Simulation summary

cubic ZnIn$_2$S$_4$ in Fd$\bar{3}$m, holes by r2SCAN+SOC => Seebeck coefficient at 600 K (doping 1e+18 per cm³) 812 μV/K, Seebeck coefficient at 600 K (doping 1e+19 per cm³) 613 μV/K, Seebeck coefficient at 600 K (doping 1e+20 per cm³) 415 μV/K, Seebeck coefficient at 600 K (doping 1e+21 per cm³) 218 μV/K
BaSr$_2$MgSi$_2$O$_8$ in P$\bar{3}$m1, electrons by r2SCAN+SOC => Seebeck coefficient at 600 K (doping 1e+18 per cm³) -475 μV/K, Seebeck coefficient at 600 K (doping 1e+19 per cm³) -280 μV/K, Seebeck coefficient at 600 K (doping 1e+20 per cm³) -113 μV/K
Hf$_2$Pd$_2$InBi in I$\bar{4}$2d, holes by r2SCAN+SOC (remark: The undoped crystal's own electrons and holes change the coefficient by 10 μV/K or more up to 10¹⁹ per cm³ at 600 K and up to 10²⁰ at 900 K, and the second set's often at heavier doping and lower temperature too. Those values, of which some even have their sign reversed, hang on the gap, and on giving electrons and holes the same relaxation time. HSE06 gives these bands a gap of 0.46 eV) => Seebeck coefficient at 600 K (doping 1e+18 per cm³) 11 μV/K, Seebeck coefficient at 600 K (doping 1e+19 per cm³) 334 μV/K, Seebeck coefficient at 600 K (doping 1e+20 per cm³) 274 μV/K, Seebeck coefficient at 600 K (doping 1e+21 per cm³) 99 μV/K
K$_2$CuTaSe$_4$ in Fddd, electrons by r2SCAN+SOC => Seebeck coefficient at 600 K (doping 1e+18 per cm³) -726 μV/K, Seebeck coefficient at 600 K (doping 1e+19 per cm³) -528 μV/K, Seebeck coefficient at 600 K (doping 1e+20 per cm³) -330 μV/K, Seebeck coefficient at 600 K (doping 1e+21 per cm³) -133 μV/K
RbZn$_4$(BO$_3$)$_3$ in P2/c, holes by r2SCAN+SOC => Seebeck coefficient at 600 K (doping 1e+18 per cm³) 779 μV/K, Seebeck coefficient at 600 K (doping 1e+19 per cm³) 580 μV/K, Seebeck coefficient at 600 K (doping 1e+20 per cm³) 382 μV/K, Seebeck coefficient at 600 K (doping 1e+21 per cm³) 177 μV/K
Ca$_4$GeP$_4$ in P4$_2$/nmc, holes by r2SCAN+SOC (remark: The undoped crystal's own electrons and holes change the coefficient by 10 μV/K or more up to 10¹⁹ per cm³ at 600 K and up to 10²⁰ at 900 K, and the second set's often at heavier doping and lower temperature too. Those values, of which some even have their sign reversed, hang on the gap, and on giving electrons and holes the same relaxation time. r2SCAN usually makes a gap too narrow. HSE06 gives these bands a gap of 0.79 eV) => Seebeck coefficient at 600 K (doping 1e+18 per cm³) 41 μV/K, Seebeck coefficient at 600 K (doping 1e+19 per cm³) 425 μV/K, Seebeck coefficient at 600 K (doping 1e+20 per cm³) 272 μV/K, Seebeck coefficient at 600 K (doping 1e+21 per cm³) 108 μV/K
NaSi in C2/c, holes by HSE06+SOC => Seebeck coefficient at 600 K (doping 1e+18 per cm³) 667 μV/K, Seebeck coefficient at 600 K (doping 1e+19 per cm³) 469 μV/K, Seebeck coefficient at 600 K (doping 1e+20 per cm³) 273 μV/K, Seebeck coefficient at 600 K (doping 1e+21 per cm³) 101 μV/K
Cu2C3N3H3I2 in Cmc21, electrons by r2SCAN+SOC (remark: The undoped crystal's own electrons and holes change the coefficient by 10 μV/K or more up to 10¹⁹ per cm³ at 900 K, and the second set's often at heavier doping and lower temperature too. Those values, of which some even have their sign reversed, hang on the gap, and on giving electrons and holes the same relaxation time. r2SCAN usually makes a gap too narrow. HSE06 gives these bands a gap of 2.00 eV) => Seebeck coefficient at 600 K (doping 1e+18 per cm³) -726 μV/K, Seebeck coefficient at 600 K (doping 1e+19 per cm³) -531 μV/K, Seebeck coefficient at 600 K (doping 1e+20 per cm³) -334 μV/K, Seebeck coefficient at 600 K (doping 1e+21 per cm³) -139 μV/K
ZnC$_4$O$_4$·2H$_2$O in C2/c, holes by r2SCAN+SOC (remark: The holes are so heavy that they may hop rather than move in bands, which the calculation assumes) => Seebeck coefficient at 600 K (doping 1e+18 per cm³) 808 μV/K, Seebeck coefficient at 600 K (doping 1e+19 per cm³) 610 μV/K, Seebeck coefficient at 600 K (doping 1e+20 per cm³) 412 μV/K, Seebeck coefficient at 600 K (doping 1e+21 per cm³) 214 μV/K
KAl(CO$_3$)(OH)$_2$ in Cmcm, electrons by r2SCAN+SOC => Seebeck coefficient at 600 K (doping 1e+18 per cm³) -535 μV/K, Seebeck coefficient at 600 K (doping 1e+19 per cm³) -339 μV/K, Seebeck coefficient at 600 K (doping 1e+20 per cm³) -166 μV/K, Seebeck coefficient at 600 K (doping 1e+21 per cm³) -76 μV/K
ordered MoTe$_{1.5}$Se$_{0.5}$ in P3m1, holes by r2SCAN+SOC (remark: The undoped crystal's own electrons and holes change the coefficient by 10 μV/K or more up to 10¹⁸ per cm³ at 600 K and up to 10¹⁹ at 900 K, and the second set's often at heavier doping and lower temperature too. Those values, of which some even have their sign reversed, hang on the gap, and on giving electrons and holes the same relaxation time. r2SCAN usually makes a gap too narrow. HSE06 gives these bands a gap of 0.94 eV) => Seebeck coefficient at 600 K (doping 1e+18 per cm³) 461 μV/K, Seebeck coefficient at 600 K (doping 1e+19 per cm³) 448 μV/K, Seebeck coefficient at 600 K (doping 1e+20 per cm³) 255 μV/K, Seebeck coefficient at 600 K (doping 1e+21 per cm³) 85 μV/K
TlScSe2 in R-3m, electrons by r2SCAN+SOC (remark: The undoped crystal's own electrons and holes change the coefficient by 10 μV/K or more up to 10¹⁸ per cm³ at 600 K and up to 10¹⁹ at 900 K, and the second set's often at heavier doping and lower temperature too. Those values, of which some even have their sign reversed, hang on the gap, and on giving electrons and holes the same relaxation time. r2SCAN usually makes a gap too narrow. HSE06 gives these bands a gap of 0.88 eV) => Seebeck coefficient at 600 K (doping 1e+18 per cm³) -713 μV/K, Seebeck coefficient at 600 K (doping 1e+19 per cm³) -558 μV/K, Seebeck coefficient at 600 K (doping 1e+20 per cm³) -361 μV/K, Seebeck coefficient at 600 K (doping 1e+21 per cm³) -173 μV/K
Ta$_2$O$_5$ in Cm, electrons by HSE06+SOC => Seebeck coefficient at 600 K (doping 1e+18 per cm³) -732 μV/K, Seebeck coefficient at 600 K (doping 1e+19 per cm³) -534 μV/K, Seebeck coefficient at 600 K (doping 1e+20 per cm³) -336 μV/K, Seebeck coefficient at 600 K (doping 1e+21 per cm³) -144 μV/K
AgCu$_2$VSe$_4$ in P$\bar{4}$2m, holes by r2SCAN+SOC (remark: The undoped crystal's own electrons and holes change the coefficient by 10 μV/K or more up to 10¹⁹ per cm³ at 900 K, and the second set's often at heavier doping and lower temperature too. Those values hang on the gap, and on giving electrons and holes the same relaxation time. r2SCAN usually makes a gap too narrow. HSE06 gives these bands a gap of 1.59 eV) => Seebeck coefficient at 600 K (doping 1e+18 per cm³) 647 μV/K, Seebeck coefficient at 600 K (doping 1e+19 per cm³) 453 μV/K, Seebeck coefficient at 600 K (doping 1e+20 per cm³) 262 μV/K, Seebeck coefficient at 600 K (doping 1e+21 per cm³) 105 μV/K
ScInTe$_3$ in Cmc2$_1$, electrons by r2SCAN+SOC (remark: The undoped crystal's own electrons and holes change the coefficient by 10 μV/K or more up to 10¹⁸ per cm³ at 600 K and up to 10¹⁹ at 900 K, and the second set's often at heavier doping and lower temperature too. Those values hang on the gap, and on giving electrons and holes the same relaxation time. r2SCAN usually makes a gap too narrow. HSE06 gives these bands a gap of 0.86 eV) => Seebeck coefficient at 600 K (doping 1e+18 per cm³) -404 μV/K, Seebeck coefficient at 600 K (doping 1e+19 per cm³) -421 μV/K, Seebeck coefficient at 600 K (doping 1e+20 per cm³) -228 μV/K, Seebeck coefficient at 600 K (doping 1e+21 per cm³) -67 μV/K
La$_2$H$_5$ in I4$_1$/amd, electrons by HSE06+SOC => Seebeck coefficient at 600 K (doping 1e+18 per cm³) -7 μV/K, Seebeck coefficient at 600 K (doping 1e+19 per cm³) -7 μV/K, Seebeck coefficient at 600 K (doping 1e+20 per cm³) -8 μV/K, Seebeck coefficient at 600 K (doping 1e+21 per cm³) -12 μV/K
Ba$_5$Sb$_2$OSe in P4/mmm, electrons by r2SCAN+SOC (remark: The undoped crystal's own electrons and holes change the coefficient by 10 μV/K or more up to 10¹⁸ per cm³ at 900 K, and the second set's often at heavier doping and lower temperature too. Those values hang on the gap, and on giving electrons and holes the same relaxation time. r2SCAN usually makes a gap too narrow. HSE06 gives these bands a gap of 0.94 eV) => Seebeck coefficient at 600 K (doping 1e+18 per cm³) -447 μV/K, Seebeck coefficient at 600 K (doping 1e+19 per cm³) -255 μV/K, Seebeck coefficient at 600 K (doping 1e+20 per cm³) -107 μV/K, Seebeck coefficient at 600 K (doping 1e+21 per cm³) -79 μV/K
Bi$_2$Ge$_2$S$_5$ in P$\bar{3}$m1, electrons by HSE06+SOC => Seebeck coefficient at 600 K (doping 1e+18 per cm³) -451 μV/K, Seebeck coefficient at 600 K (doping 1e+19 per cm³) -299 μV/K, Seebeck coefficient at 600 K (doping 1e+20 per cm³) -139 μV/K
ZnTiN2 in I-42d, electrons by HSE06+SOC => Seebeck coefficient at 600 K (doping 1e+18 per cm³) -533 μV/K, Seebeck coefficient at 600 K (doping 1e+19 per cm³) -336 μV/K, Seebeck coefficient at 600 K (doping 1e+20 per cm³) -154 μV/K, Seebeck coefficient at 600 K (doping 1e+21 per cm³) -42 μV/K
Sn$_5$O$_2$(PO$_4$)$_2$ in P$\bar{1}$, electrons by r2SCAN+SOC => Seebeck coefficient at 600 K (doping 1e+18 per cm³) -580 μV/K, Seebeck coefficient at 600 K (doping 1e+19 per cm³) -383 μV/K, Seebeck coefficient at 600 K (doping 1e+20 per cm³) -190 μV/K, Seebeck coefficient at 600 K (doping 1e+21 per cm³) -59 μV/K
Ba$_3$Te$_4$O$_{11}$ in P$\bar{1}$, electrons by r2SCAN+SOC => Seebeck coefficient at 600 K (doping 1e+18 per cm³) -677 μV/K, Seebeck coefficient at 600 K (doping 1e+19 per cm³) -478 μV/K, Seebeck coefficient at 600 K (doping 1e+20 per cm³) -279 μV/K, Seebeck coefficient at 600 K (doping 1e+21 per cm³) -73 μV/K
M'-type terbium tantalate, hole transport by r2SCAN+SOC => Seebeck coefficient at 600 K (doping 1e+18 per cm³) 721 μV/K, Seebeck coefficient at 600 K (doping 1e+19 per cm³) 523 μV/K, Seebeck coefficient at 600 K (doping 1e+20 per cm³) 329 μV/K, Seebeck coefficient at 600 K (doping 1e+21 per cm³) 165 μV/K
AgZn$_2$BO$_4$ in I$\bar{4}$2m, electrons by r2SCAN+SOC (remark: The undoped crystal's own electrons and holes change the coefficient by 10 μV/K or more up to 10¹⁸ per cm³ at 900 K, and the second set's often at heavier doping and lower temperature too. Those values hang on the gap, and on giving electrons and holes the same relaxation time. r2SCAN usually makes a gap too narrow. HSE06 gives these bands a gap of 2.09 eV) => Seebeck coefficient at 600 K (doping 1e+18 per cm³) -432 μV/K, Seebeck coefficient at 600 K (doping 1e+19 per cm³) -240 μV/K, Seebeck coefficient at 600 K (doping 1e+20 per cm³) -86 μV/K
Ag$_2$PbGeS$_4$ in Ama2, holes by r2SCAN+SOC (remark: The undoped crystal's own electrons and holes change the coefficient by 10 μV/K or more up to 10¹⁸ per cm³ at 900 K, and the second set's often at heavier doping and lower temperature too. Those values hang on the gap, and on giving electrons and holes the same relaxation time. r2SCAN usually makes a gap too narrow. HSE06 gives these bands a gap of 1.84 eV) => Seebeck coefficient at 600 K (doping 1e+18 per cm³) 644 μV/K, Seebeck coefficient at 600 K (doping 1e+19 per cm³) 446 μV/K, Seebeck coefficient at 600 K (doping 1e+20 per cm³) 252 μV/K, Seebeck coefficient at 600 K (doping 1e+21 per cm³) 90 μV/K
SrAlSiN$_3$ in P2$_1$, holes by r2SCAN+SOC => Seebeck coefficient at 600 K (doping 1e+18 per cm³) 619 μV/K, Seebeck coefficient at 600 K (doping 1e+19 per cm³) 422 μV/K, Seebeck coefficient at 600 K (doping 1e+20 per cm³) 231 μV/K, Seebeck coefficient at 600 K (doping 1e+21 per cm³) 88 μV/K
Ag$_3$(SeO$_4$)F in P$\bar{4}$3m, holes by HSE06+SOC => Seebeck coefficient at 600 K (doping 1e+18 per cm³) 773 μV/K, Seebeck coefficient at 600 K (doping 1e+19 per cm³) 575 μV/K, Seebeck coefficient at 600 K (doping 1e+20 per cm³) 379 μV/K, Seebeck coefficient at 600 K (doping 1e+21 per cm³) 200 μV/K
LaAsO$_3$ in P2$_1$/m, electrons by r2SCAN+SOC => Seebeck coefficient at 600 K (doping 1e+18 per cm³) -678 μV/K, Seebeck coefficient at 600 K (doping 1e+19 per cm³) -480 μV/K, Seebeck coefficient at 600 K (doping 1e+20 per cm³) -286 μV/K, Seebeck coefficient at 600 K (doping 1e+21 per cm³) -118 μV/K
wurtzite BAs, holes by r2SCAN+SOC => Seebeck coefficient at 600 K (doping 1e+18 per cm³) 480 μV/K, Seebeck coefficient at 600 K (doping 1e+19 per cm³) 290 μV/K, Seebeck coefficient at 600 K (doping 1e+20 per cm³) 136 μV/K
GaNbO$_4$ in P2/c, electrons by HSE06+SOC => Seebeck coefficient at 600 K (doping 1e+18 per cm³) -695 μV/K, Seebeck coefficient at 600 K (doping 1e+19 per cm³) -497 μV/K, Seebeck coefficient at 600 K (doping 1e+20 per cm³) -305 μV/K, Seebeck coefficient at 600 K (doping 1e+21 per cm³) -149 μV/K
Ba$_2$Ca(BO$_3$)$_2$ in C2/m, electrons by r2SCAN+SOC => Seebeck coefficient at 600 K (doping 1e+18 per cm³) -566 μV/K, Seebeck coefficient at 600 K (doping 1e+19 per cm³) -369 μV/K, Seebeck coefficient at 600 K (doping 1e+20 per cm³) -183 μV/K, Seebeck coefficient at 600 K (doping 1e+21 per cm³) -56 μV/K
ScSeS in P$\bar{1}$, electrons by HSE06+SOC => Seebeck coefficient at 600 K (doping 1e+18 per cm³) -708 μV/K, Seebeck coefficient at 600 K (doping 1e+19 per cm³) -510 μV/K, Seebeck coefficient at 600 K (doping 1e+20 per cm³) -312 μV/K, Seebeck coefficient at 600 K (doping 1e+21 per cm³) -110 μV/K
CaGa$_2$Se$_2$S$_2$ in Cccm, electrons by HSE06+SOC => Seebeck coefficient at 600 K (doping 1e+18 per cm³) -579 μV/K, Seebeck coefficient at 600 K (doping 1e+19 per cm³) -384 μV/K, Seebeck coefficient at 600 K (doping 1e+20 per cm³) -208 μV/K, Seebeck coefficient at 600 K (doping 1e+21 per cm³) -71 μV/K